First-principles data

With PBEsol on rescaled r²SCAN geometries, we obtain for the point defect I_{i} in W in Pm-3n, cubic (under 1 bar of I2, if no compound forms) (remark: not checked against measurements; the small cell strains the interstitial, raising its energy) a log10 of the equilibrium concentration of dissolved I in atoms per host atom at 100 °C of -155.5, a log10 of the equilibrium concentration of dissolved I in atoms per host atom at 400 °C of -88.4 and a log10 of the equilibrium concentration of dissolved I in atoms per host atom at 800 °C of -57.2.